formula & case & theory & remark & on-site IFC of Er (softest axis) [eV/Å²] & on-site force constant of Er along the intermediate principal axis [eV/Å²] & on-site force constant of Er along the stiffest direction [eV/Å²] \\
\hline
diamond cubic elemental silicon & substitutional Er atom, q = -1, Er displaced from the lattice site after relaxation & PBEsol & from a small supercell, whose images affect the defect strongly; rough, as it relaxed to another structure than r2SCAN's; that move may be an artifact of one k-point; rough, as its distortion may be an artifact of one k-point & 4.2 & 5.8 & 11.2 \\